YbBeH₄ [C2/c] was studied in r2SCAN, where its imaginary part of the interband dielectric function at 3 eV equals 2.0 and its imaginary part of the interband dielectric function at 5 eV equals 2.7.
Ni₃AsSe [Pmc2₁] was studied in r2SCAN, where its bare Drude plasma energy equals 3.34 eV, its lowest bare plasma energy over all polarisations equals 2.35 eV, its lowest bulk plasmon energy equals 19.73 eV, its negative of the ratio of the real to the imaginary part of the permittivity at 633 nm equals 0.22, its solar absorptance of an opaque sample equals 41 % and its luminous transmittance of a 10 nm thick film equals 28 %.
C₇H₇N₅S [C2/c] was studied in HSE06, where its calculated band gap equals 3.2 eV.
Within r2SCAN, LaScO₃ [P6₃/mmc] is found to have a G-modulus of 63.1 GPa, a Young's modulus E of 166 GPa, a ν of 0.31, a D_calc of 5.11 g cm⁻³, an inverse volume compressibility of 148 GPa and an elastic anisotropy (universal index) of 0.24. Experiment gives LaScO3 (perovskite, Pnma) a density of 5.786 g/cm³ (from unit-cell volume).
Within r²SCAN+U, SrNiRu2O8 [C2/m] is found to have a B/G of 1.99, a speed of longitudinal sound waves of 4.01 km/s, a transverse sound velocity of 2.20 km/s, a mean sound speed of 2.45 km/s, a Debye temperature θ_D of 299 K and a lower limit of lattice thermal conductivity of 0.78 W m⁻¹ K⁻¹.
YZrGa₃ [Cmcm] was studied in r2SCAN, where its mean imaginary dielectric constant ε₂ due to interband transitions at wavelengths of 800 to 2500 nm equals 26.
Within r2SCAN, Ag2Au4Sn [Cmmm] is found to have a number of electrons in occupied 4d states per Ag atom of 9.9, an E_F-referenced center of mass of the occupied Ag 4d partial DOS of -4.63 eV, a number of electrons in occupied 5d states per Au atom of 9.7, an E_F-referenced center of mass of the occupied Au 5d partial DOS of -4.36 eV, a number of electrons in occupied 5s states per Sn atom of 1.7 and an E_F-referenced center of mass of the occupied Sn 5s partial DOS of -7.36 eV.
KYP4O12 [P21] was studied in r2SCAN, where its linear pressure coefficient of E_g equals 65.4 meV/GPa, its calculated volume deformation potential of the band gap a_V equals -3.59 eV, its calculated derivative of the smallest direct gap with respect to ln V equals -2.98 eV and its inverse volume compressibility equals 54.9 GPa.
Within r2SCAN, NbNi12Si3 [P4/mmm] is found to have a σ_abs/V for a small spherical nanoparticle in water at λ = 400–700 nm of 13 μm²/μm³ and a σ_abs/V for a small spherical nanoparticle in water at λ = 700–1350 nm of 2.6 μm²/μm³.
LiCdIn₂Br₅ [Cmc2₁] was studied in r²SCAN+rVV10, where its E above hull equals 25 meV per atom, its cohesive energy equals 2.78 eV/atom and its D_calc equals 4.73 g cm⁻³.
AgVP₂S₆ [P2/c] was studied in r²SCAN+rVV10, where its B/G equals 2.13, its speed of longitudinal sound waves equals 3.91 km/s, its transverse sound velocity equals 2.10 km/s, its mean sound speed equals 2.34 km/s, its Debye temperature θ_D equals 255 K and its lower limit of lattice thermal conductivity equals 0.60 W m⁻¹ K⁻¹.
Within r²SCAN+rVV10, Cs₂LiInSb₂ [Ibam] is found to have an EFG tensor eigenvalue V_zz for Cs of -1.98 ×10²¹ V/m², a Cs-site field-gradient asymmetry parameter of 0.56, an abs(C_Q) for Cs of 0.164 MHz, a maximum cesium nuclear quadrupole resonance (NQR) frequency of 0.034 MHz, an EFG tensor eigenvalue V_zz for Li of 0.069 ×10²¹ V/m² and a Li-site field-gradient asymmetry parameter of 0.96.
Within r2SCAN, La2Cu4AgSn3 [P-4m2] is found to have a σ_abs/V for a small spherical nanoparticle in water at λ = 400–700 nm of 19 μm²/μm³ and a σ_abs/V for a small spherical nanoparticle in water at λ = 700–1350 nm of 6.4 μm²/μm³.
Within r²SCAN+rVV10 shifted to the HSE06 gap, Rb₃SmP₂S₈ [P2₁] is found to have a n_∞ of 2.09, a high-frequency dielectric constant ε_∞ of 4.36, an index of refraction n for 589 nm light of 2.16, a long-wavelength birefringence of 0.061, a Δn at 589 nm of 0.075 and an Abbe number of 20.
Mg₄NiSn [Immm] was studied in r2SCAN, where its spectral width of the indefinite-permittivity range equals 0.00 eV and its mean imaginary dielectric constant ε₂ due to interband transitions at wavelengths of 800 to 2500 nm equals 42.
Nb₃SeBr₆Cl [P3m1] was studied in r²SCAN+rVV10, where its volume equals 25 A^3/atom.
YScGeSe [R3m] was studied in r2SCAN, where its minimum scandium–germanium bond distance d_min equals 2.73 angstrom, its minimum scandium–selenium bond distance d_min equals 2.85 angstrom and its minimum yttrium–germanium bond distance d_min equals 2.85 angstrom.
La₂AuZn₄Ga₃ [P4̄m2] was studied in r2SCAN, where its ΔH_f equals -0.6 eV/atom.
Nb2Co3B2 [C2/m] was studied in r2SCAN, where its EFG tensor eigenvalue V_zz for Nb equals 5.16 ×10²¹ V/m², its Nb-site field-gradient asymmetry parameter equals 0.45, its abs(C_Q) for Nb equals 39.9 MHz, its maximum niobium nuclear quadrupole resonance (NQR) frequency equals 6.55 MHz, its EFG tensor eigenvalue V_zz for B equals 0.28 ×10²¹ V/m² and its B-site field-gradient asymmetry parameter equals 0.27.
Ta3SiC [Cmcm] was studied in r2SCAN, where its product of resistivity and electron mean free path along the least favourable axis equals 19.2 ×10⁻¹⁶ Ω m².
Hf₂GaAl₃ [R3̄m] was studied in r2SCAN, where its colour parameter L* equals 80, its CIE 1976 a* coordinate equals 2, its b* coordinate in CIELAB colour space equals 0.00 and its C* equals 2.
Within r²SCAN+U, RaMn₃(PO₄)₃ [Imma] is found to have a net μ_spin (SOC) of 14.00 μB per formula unit.
Within r2SCAN, Pt₇SnSb₂ [I4/mmm] is found to have a bare Drude plasma energy of 3.52 eV, a lowest bare plasma energy over all polarisations of 3.41 eV, a lowest bulk plasmon energy of 19.78 eV, a negative of the ratio of the real to the imaginary part of the permittivity at 633 nm of 0.30, a solar absorptance of an opaque sample of 37 % and a luminous transmittance of a 10 nm thick film of 22 %.
Ca₃Pd₈Zn [R3m] was studied in r2SCAN, where its bare Drude plasma energy equals 3.57 eV, its lowest bare plasma energy over all polarisations equals 3.33 eV, its lowest bulk plasmon energy equals 9.02 eV, its negative of the ratio of the real to the imaginary part of the permittivity at 633 nm equals 0.43, its solar absorptance of an opaque sample equals 37 % and its luminous transmittance of a 10 nm thick film equals 30 %.
NbS [P6̄m2] was studied in r2SCAN, where its elastic constant C11 equals 300 GPa, its elastic constant C12 equals 117 GPa, its elastic constant C13 equals 123 GPa, its elastic constant C33 equals 386 GPa and its elastic constant C44 equals 117 GPa.
LaRuPO [P4/nmm] was studied in r2SCAN, where its abs(C_Q) for O equals 0.502 MHz and its maximum oxygen nuclear quadrupole resonance (NQR) frequency equals 0.150 MHz.
Al₂Se₃ [I4₁md] was studied in HSE06, where its calculated minimum direct energy gap equals 3.44 eV and its calculated fundamental gap including spin–orbit effects equals 3.36 eV. Measurements on Al2Se3 (wurtzite, P63mc) find a band gap of 3.1 eV (298 K).
La₂Ag₃Zn₄In [P4̄m2] was studied in r2SCAN, where its G-modulus equals 14.2 GPa, its Young's modulus E equals 40.1 GPa, its ν equals 0.41, its D_calc equals 7.58 g cm⁻³, its inverse volume compressibility equals 74.4 GPa and its elastic anisotropy (universal index) equals 1.5.
Within r2SCAN, Tb₃OsO₇ [Cmcm] is found to have a bulk modulus B of 157 GPa.
Within r2SCAN, Cu₆GaSn [P6̄m2] is found to have a bare plasma frequency ω_pl of 7.77 eV, a square root of the mean-square Fermi velocity of 10.3 ×10⁵ m/s, a product of resistivity and mean free path of 8.59 ×10⁻¹⁶ Ω m², a min. plasma freq. of 7.60 eV, a largest principal plasma frequency of 8.10 eV and a resistivity–mean free path product along the best axis of 8.05 ×10⁻¹⁶ Ω m².
NbFeRu₂ [Fm3̄m] was studied in r2SCAN, where its λ_dip (reflectance) equals 600 nm and its reflectivity at the dip wavelength equals 51 %.
Within r2SCAN, Cu3Ta7O19 [P63/m] is found to have an elastic constant C11 of 256 GPa, an elastic constant C12 of 259 GPa, an elastic constant C13 of 116 GPa, an elastic constant C33 of 441 GPa and an elastic constant C44 of 76.1 GPa.